Simulation summary

Q: What does r2SCAN give for tetragonal Sc3Ag2Zn2 (I4/mmm)?
A: The density is 6.16 g/cm³, the energy above competing phases is 9 meV/atom, the cohesive energy is 3.32 eV/atom and the states at Fermi level is 0.71 per eV per atom.

Q: What does r2SCAN give for tetragonal Mg3Pt4Au2Ga2Bi (I4/mmm)?
A: The density is 12.85 g/cm³, the cohesive energy is 4.14 eV/atom and the states at Fermi level is 0.33 per eV per atom.

Q: What does r2SCAN give for α-germanium(II) telluride?
A: The density is 5.95 g/cm³, the energy above competing phases is 35 meV/atom and the cohesive energy is 3.10 eV/atom.
Experimentally, it has a density of 6.2 g/cm³ (rhombohedral, low-temperature, experimental density) and a cohesive energy of 589 kJ/mol (heats of formation).

Q: What does r2SCAN give for tetragonal Co2O(PO4) (I4_1/amd)?
A: The density is 4.43 g/cm³, the energy above competing phases is 27 meV/atom, the cohesive energy is 5.13 eV/atom and the states at Fermi level is 0.15 per eV per atom.